First-principles data

compound  space group  case  functional  remark  result
SnBrI3  P21  at 3 GPa  LDA  -  calculated band-gap energy 1.16 eV
BaMgSbH  P3m1  -  r²SCAN  -  average high-frequency dielectric constant 7.779; mean long-wavelength refractive index 2.789; optical birefringence (extraordinary minus ordinary) -0.164
Y2S2BrI  Pmm2, no. 25  cell parameters taken from Sc2S2BrI  PET-OMat-S+D3(BJ) (machine-learned potential)  without LO-TO splitting  maximum zone-center phonon frequency (no LO-TO splitting) 401 cm-1
YPd  Cmcm, no. 63  -  MS-PBEl  -  average volume per atom 22.6 Å3/atom
Be3Zn3TeSe5  Cm, no. 8  -  r²SCAN  -  density 4.939 g/cm^3; average nearest-neighbor distance 2.319 Å; cell parameter a 6.733 Å; unit-cell parameter b 11.66 Å; cell length c 6.765 Å; β (conventional cell) 109.3 degrees
MgHgS2  R3m  -  PET-OMAD-S (machine-learned potential)  without LO-TO splitting  maximum zone-center phonon frequency (no LO-TO splitting) 327 cm-1
TaVWRu  P4mm  -  r²SCAN+D3(BJ)  -  mean density of states in a window of roughly ±0.2 eV centred on EF 0.415 states/eV per atom; mean Fermi velocity ⟨vF⟩ 3.612 10⁵ m/s
Mg2ZnO3  P3m1, no. 156  external pressure of 6 GPa  GGA-PBEsol  -  average volume per atom 11.3 Å3/atom